DFT results

| crystal | case | theory | remark | result |
|---|---|---|---|---|
| Mg-Ta co-doped wurtzite GaN with 33.3% Mg and 16.7% Ta on the cation sites | unstressed, one Ga24Mg16Ta8N48 SQS, +P to −P along the lowest unconstrained path located, 48 f.u. switched | DFT-r2SCAN | not checked against measurements | switching barrier Eb 46.7 meV per formula unit |
| wurtzite GaN with La on 16.7% of the cation sites | stress-free, one quasi-random Ga40La8N48 cell, uniform polarization reversal through the layered hexagonal structure | DFT-PBEsol | not checked against measurements | switching barrier Eb 373.2 meV per formula unit; energy difference between the reversed and initial states at fixed dopant positions 8.8 meV per formula unit; half of the polarisation reversal 2P_s along the c-axis 119.6 μC/cm² |
| polar orthorhombic (Pca21) HfO2 with Al on 6.25% of the cation sites and compensating vacancies on 1.56% of the O sites | ε = 0% (biaxial), (111) film, Hf30Al2O63 SQS supercell, uniform P reversal, oxygen moving across the cation planes via a Pbcm structure | r²SCAN+rVV10 | not checked against measurements | switching barrier Eb 158.0 meV per formula unit; energy difference between the reversed and initial states at fixed dopant positions 13.9 meV per formula unit; half of the polarisation reversal 2P_s along the c-axis 72.4 μC/cm²; out-of-plane component of the spontaneous polarization (Ps) 42.2 μC/cm² |
| polar orthorhombic (Pca21) ZrO2 with Al on 6.25% of the cation sites and compensating vacancies on 1.56% of the O sites | (111) layer, -1% biaxial strain, one quasi-random Zr30Al2O63 structure, lowest polarization-inversion path found with no constraint on the path, 32 formula units | DFT (LDA) | not checked against measurements; the polar phase is strongly distorted | switching barrier Eb 19.3 meV per formula unit |